DFT results

Q: What does HSE06 give for BaGa2PaBr8 in P2/m?
A: The calculated energy band gap is 3.2 eV.

Q: What does HSE06 give for the strontium palladium gold antimonide Sr$_{2}$Pd$_{6}$AuSb in C2/m?
A: The calculated energy band gap is 0.0 eV.